Computed values

monoclinic Bi2Ba4S in C2/m by r2SCAN+rVV10 → shortest Ba–S bond length 3.17 Å, shortest Ba–Bi bond length 3.53 Å
orthorhombic Ga6Zn6Mg in Immm by DFT-r2SCAN → electric field gradient (EFG) V_zz at magnesium nuclei 1.56 ×10²¹ V/m², EFG asymmetry parameter η at the Mg site 0.08, magnitude of e²qQ/h at the Mg site 7.50 MHz, highest Mg NQR frequency 2.25 MHz